Crystal & Symmetry & System & Method & Calculated lowest direct band-gap energy E$_{dir}$ [eV] \\
\hline
Ga$_{12}$Ru$_3$Fe & Amm2 & +3.6% biaxial (001) strain at constant perpendicular cell length & GW (G₀W₀@r²SCAN) & 0.641 \\
K2CaCdSb2 & P-4m2 & - & HSEsol & 1.240 \\